{"compound": "Ge1 Si1 Zr1", "space_group": "I41/amd", "method": "r2SCAN meta-GGA", "net moment [μB per atom]": 0.00}